{"formula": "a free-standing (001) film of 6 cation layers cut from antipolar orthorhombic (Pbca) ZrO2", "case": "indexed on a 10.1 × 5.3 × 5.1 Å cell, at +1.5% biaxial strain, bare", "xc": "r2SCAN+rVV10", "remark": "the same calculation in HSE06 missed its lab check; the k-mesh can miss a band edge", "ionisation energy (from the bulk band edge, mean of both faces) [eV]": 8.25}
{"formula": "vacuum-separated HfO2 (100) slab containing 6 cation layers and constructed from the monoclinic structure (space group P21/c)", "case": "clean surface", "xc": "one-shot HSE06 on r2SCAN+rVV10 orbitals and geometries", "remark": "not checked against measurements; the k-mesh can miss a band edge", "ionisation energy (mean of both faces) [eV]": 8.30, "electron affinity (mean of both faces) [eV]": 2.92, "theoretical band gap (counting any surface states) [eV]": 5.38}
{"formula": "slab model of the tetragonal Hf0.5Zr0.5O2 (001) surface (P42/nmc, free-standing, 6 cation layers)", "case": "indexed with a = 3.6 Å, b = 3.6 Å, c = 5.2 Å, Hf and Zr on alternating planes, each surface with 2 × (2 F in place of one O) per 26 Å²", "xc": "one-shot HSE06 on r2SCAN+rVV10 orbitals and geometries", "remark": "not checked against measurements; the film left that phase as it relaxed, and what it became depends on the search; the k-mesh can miss a band edge", "ionisation energy (mean of both faces) [eV]": 9.36, "electron affinity (mean of both faces) [eV]": 3.34, "theoretical band gap (counting any surface states) [eV]": 6.01}
{"formula": "free-standing brookite TiO2 nanosheet with (111) faces and 2 cation layers", "case": "pristine surface, indexed using lattice parameters 9.2, 5.4 and 5.1 Å", "xc": "r2SCAN+rVV10", "remark": "the same calculation in HSE06 missed its lab check; the k-mesh can miss a band edge", "ionisation energy (from the bulk band edge, face with the higher vacuum level) [eV]": 7.42, "ionisation energy (from the bulk band edge, face with the lower vacuum level) [eV]": 7.30}
{"formula": "6-cation-layer α-Al2O3(11-20) slab (corundum, R-3c) in vacuum", "case": "indexed with a = 4.8 Å, b = 4.8 Å, c = 13.0 Å, O adatoms in a peroxo configuration, 1 per 36 Å² cell on each face", "xc": "r2SCAN+rVV10", "remark": "the same calculation in HSE06 missed its lab check; the k-mesh can miss a band edge", "ionisation energy (from the bulk band edge, mean of both faces) [eV]": 8.97}